First-principles data

* Mn2HfS4 in P4122: r²SCAN shifted to the HSE06 gap refractive index at 589 nm (across c) 2.95, refractive index at 589 nm (along c) 2.93